We ran r²SCAN on InAlO3 (space group P63/mmc) (carriers: holes, level: amset, length: 16, thickness: 5, oxide: 1, gates: 2, supply: 0.7, off: -8) and found that its SS of the p-type device is 72 mV per decade, its DIBL of the pFET is 61 mV/V, its μp along the channel is 24.7 cm²/Vs and its channel hole scattering rate Γ_POP due to polar optical phonons is 54.6 per ps.
We ran r²SCAN on InGaO₃ II (carriers: holes, level: amset, length: 16, thickness: 5, oxide: 1, gates: 2, supply: 0.7, off: -8) and found that its SS of the p-type device is 76 mV per decade, its DIBL of the pFET is 87 mV/V, its μp along the channel is 14.2 cm²/Vs and its channel hole scattering rate Γ_POP due to polar optical phonons is 79.4 per ps.